Calculated properties

According to HSE06 hybrid DFT, orthorhombic ordered Sn0.5Ge0.5Sc2Te4 [C222, No. 21] (remark: doubtful: it includes the strain energy of another functional's geometry) has a ΔE_mix vs. I-4m2 GeSc2Te4 and I-4m2 SnSc2Te4 of -1.281 meV atom⁻¹.